Calculated properties

r²SCAN gives As replacing Ga near the interface between an Al2O3 overlayer and cation-terminated In0.5Ga0.5As(001) (0.6 Å into the In0.5Ga0.5As from interface 1, the upper cation-terminated (001) face of In0.5Ga0.5As against Al2O3, at a site bonded to 2 As + 2 O) (remark: one site in one model; one charge is only metastable; not converged with the cell's size; the same calculation in HSE06 missed its lab check) a +2/+1 CTL relative to the In0.5Ga0.5As VBM of 0.21 eV, a +1/0 CTL relative to the In0.5Ga0.5As VBM of -0.01 eV and a 0/-1 CTL relative to the In0.5Ga0.5As VBM of 1.39 eV.